Simulation summary

amorphous Al2O3 with 7.2 OH per nm², reaction [C4H9O3P]H* + MoCl5 → [C4H9O3P]MoCl4* + HCl at a full inhibitor layer of butylphosphonic acid (bound by BuPO3H2 + OH* → PC4H10O3* + H2O; 5.4 per nm²), less one molecule per cell,, 1.11 nm² cell, gas at 10 Pa by transition-state theory on rev-vdW-DF2//r2SCAN+rVV10 (remark: not checked against measurements; a chelated product may be lower; from a constrained structure, not a true saddle; one patch of a glass that a learned potential made; the reference layer relaxed to a lower form; the slab has a lower form; the true top may be higher; with estimated vibrations) → log10(r_net / s⁻¹) per site at 250 °C, competing reactions neglected 2.7, log10(r_net / s⁻¹) per site at 400 °C, competing reactions neglected 1.5, log10(r_net / s⁻¹) per site at 550 °C, competing reactions neglected 0.8
amorphous SiO2 with 4.1 OH/nm², reaction [CO2]H* + RuO4 → [CO2]ORuO2(OH)* at a full inhibitor layer of HCOOH (bound by HCOOH + OH* → CHO2* + H2O; 4.1 per nm²), 1.45 nm² periodic slab, gas held at 10 Pa by transition-state theory on optB88-vdW//r2SCAN+rVV10 (remark: not checked against measurements; an unconfirmed saddle; one patch of a glass that a learned potential made; the slab has a lower form; with estimated vibrations) → log10(r_net / s⁻¹) per site at 150 °C, competing reactions neglected -1.5, log10(r_net / s⁻¹) per site at 250 °C, competing reactions neglected -1.3, log10(r_net / s⁻¹) per site at 350 °C, competing reactions neglected -1.1
pristine Cu(111), reaction Ru(tmm)(CO)3 → Ru(tmm)(CO)2* + CO* (Ru(tmm)(CO)3 = tricarbonyl(trimethylenemethane)ruthenium) at a full inhibitor layer of hexanethiol (bound by HexSH → C6H13S* + ½ H2; 6.1 per nm²), 1.48 nm² periodic slab, gas held at 10 Pa by transition-state theory on rev-vdW-DF2//r2SCAN+rVV10 (remark: not checked against measurements; a surface atom is drawn up, over an unknown barrier; from a constrained structure, not a true saddle; the final products' energy is unknown; with estimated vibrations) → log10(r_net / s⁻¹) per site at 150 °C, competing reactions neglected -103.1, log10(r_net / s⁻¹) per site at 250 °C, competing reactions neglected -83.5, log10(r_net / s⁻¹) per site at 350 °C, competing reactions neglected -70.2
pristine W(110), reaction [C4H7O]* + Mo(CO)6 → [C4H7O]Mo(CO)5* + CO at a full inhibitor layer of butanal (bound by butanal → C4H7O* + ½ H2; 4.0 per nm²), 1.48 nm² periodic slab, gas held at 10 Pa by transition-state theory on optB88-vdW//r2SCAN+rVV10 (remark: not checked against measurements; from a constrained structure, not a true saddle; the separated products may be too high; with estimated vibrations) → log10(r_net / s⁻¹) per site at 150 °C, competing reactions neglected -19.7, log10(r_net / s⁻¹) per site at 250 °C, competing reactions neglected -16.4, log10(r_net / s⁻¹) per site at 350 °C, competing reactions neglected -14.2